Calculated properties

Bi2TeO6 in Cmce (at 3 GPa) was studied in DFT (PBEsol), where its electron effective mass equals 0.46 m_0.
Within r2SCAN meta-GGA, trigonal AuPd$_2$AgSn$_2$ in P3m1 (on the lattice of AuPd2NiSn2) is found to have an average DOS within approximately ±0.2 eV of the Fermi level of 0.271 states/eV per atom.